* RhZn2 in Cmcm: DFT (PBEsol) electrical resistivity of a square nanowire 8 nm wide at 300 K 11.8 micro-ohm cm
* Lu6(BO3)4(CO3)2(C2O4) in P2_1/c, #14, compare: mixture: PBEsol against the same mixture E(compound) − E(competing-phase mixture) in PBEsol 66 meV per atom
* orthorhombic KCdF3 in Pnma: r2SCAN with independent particles and HSE06's gap, at 589 nm birefringence Δn at 589 nm for a photon energy below the direct gap 0.001, refractive index at 589 nm (for photon energies below the direct gap) 1.49
* Na6HSe2Cl in Fm-3m: HSE06 hybrid DFT theoretical E_gap 3.7 eV
* Ag2Nb3TeS6 in Amm2, #38: r2SCAN, for the best-conducting or the mean polarisation lowest plasmon resonance energy (max-conductivity or avg. polarization) 0.71 eV
* KPb3SbTe5 in R3m, #160: r2SCAN+rVV10 theoretical E_gap 0.5 eV
* Rb2Tl2I5Br3 in P4mm: r2SCAN meta-GGA (remark: without LO-TO splitting) highest Γ-point phonon frequency 175 cm⁻¹
* cesium scandium sulfide CsScS2 in P6_3/mmc, #194: r2SCAN+rVV10 density 3.95 g cm⁻³, ΔE vs. competing phases -33 meV per atom, atomisation energy per atom 4.80 eV per atom
* AsSeI in P3m1, #156, gap: own, wavelength: 589, thickness: 500: r2SCAN with independent particles and r2SCAN's gap, at long wavelengths static refractive index in the independent-particle approximation 3.77, static birefringence Δn (IPA) 0.653
* tantalum cobalt phosphide TaCo2P3 in P-6m2, #187: r2SCAN meta-GGA theoretical E_gap 0.0 eV
* lithium platinum silicide Li2PtSi in P6_3/mmc, #194: r2SCAN meta-GGA solar absorptance αs (flat surface) 33 %, negative of the ratio of the real to the imaginary part of the permittivity at 633 nm 1.39, reflectance at 633 nm 55 %, daylight transmittance at a film thickness of 10 nm 52 %, reflectance contrast between polarisations at 633 nm 74 points, mean interband contribution to Im ε between 800 and 2500 nm 4.0
* Sr(BF4)2 in I4/m, #87: r2SCAN, of the electrons alone, at long wavelengths optical birefringence 0.001, refractive index n 1.306